Simulation summary

| Formula | Space group | System | Functional | Remark | Result | lab value |
|---|---|---|---|---|---|---|
| CuNiCaSi | P-6m2 | - | SCAN+rVV10 | - | calculated band gap 0.00 eV | - |
| Rh | P63/mmc | - | DFT-r2SCAN | - | density 12.39 g/cm³; mean distance to the nearest neighbour 2.691 Å; lattice constant a 2.693 Å; lattice constant c 8.784 Å; shortest distance from Rh to another atom 2.691 Å | Rh (Fm-3m): density = 12450 kg/m³, or 12.45 g/cm³ (300 K) |
| RuYNaH6 | F-43m | - | revTPSS | - | formation energy -0.47 eV/atom | - |
| Ag2LaSrSi2 | P-3m1 | - | DFT-PBEsol | without LO-TO splitting | highest zone-center phonon 279 cm-1 | - |
| Al2Ni3CuTi2 | P-4m2 | - | MACE-MPA-0 (machine-learned potential) | - | bulk modulus 150 GPa | - |
| MnTe | Cmc21 | - | PBEsol+U | - | largest spin moment on one atom 4.534 μB | MnTe (NiAs type, P63/mmc): ordered moment = 5 μB (for Mn) |
| Sn3Co6V2Ti | Immm | 8 GPa | DFT-PBEsol | without LO-TO splitting | highest zone-center phonon 287 cm-1 | - |
| stannite-type SnCdCu2Te4 | - | uniaxially strained by -1.6% along [001] | DFT (LDA) | - | energy relative to the unstrained cell 0.904 meV/atom; uniaxial stress, positive in tension -0.594 GPa | - |